{"formula": "TiMo2NbO8", "sg": "C2/m", "xc": "PBEsol", "remark": "not the ground state; doubtful: it includes the strain energy of another functional's geometry", "enthalpy of formation [eV/atom]": -2.39}
{"formula": "K3NaS2O8", "sg": "P-3m1", "xc": "PBEsol", "enthalpy of formation [eV/atom]": -1.95}